GeH4(ads) on dehydrated amorphous SiO2, 1.4 free OH per 100 Å², strained Si exposed, molecularly adsorbed at 0.69 per nm²; RPBE-D3//r²SCAN+rVV10 (remark: the same calculation in r2SCAN+rVV10 missed its lab check; one small patch, and a learned potential made the glass; the surface is metastable, as it has a lower form); adsorption energy (negative if bound): -0.29 eV